- NbO6Sr2Ti in P4/mmm, +0.8% [001] uniaxial strain: DFT (PBEsol) volume 12 Å³/atom
- AgCuPdSn in F-43m: DFT (PBE) volume 17 Å³/atom
- CdI2-type I2Mg, under biaxial strain of +2.4% in the (0001) plane, other dimensions fixed: DFT-LDA hole mass (harmonic mean over directions) 0.609 m_e
- Nb2RuIrO8 in Cmmm, -1.5% uniaxial strain along [010]: DFT (PBE) density of states within about 0.4 eV of the Fermi level 0.473 states/eV per atom, spin polarisation near the Fermi level -21.65 %, largest spin moment on one atom 0.552 μB, energy relative to the unstrained cell 3.162 meV/atom, uniaxial stress, positive in tension -5.750 GPa
- LiOPS in P3m1: HSE06 hybrid DFT calculated smallest direct gap 2.353 eV
- Ru5Ta4Ti in P4/mmm: PET-OMAD-S (machine-learned potential) bulk modulus 247 GPa
- Mo2N5Ti3 in R-3m: PET-OMat-S (machine-learned potential) volume 10 Å³/atom
- O6Pb2TiZr in I4mm: TPSS (remark: doubtful: it includes the strain energy of another functional's geometry) formation energy -2.5 eV/atom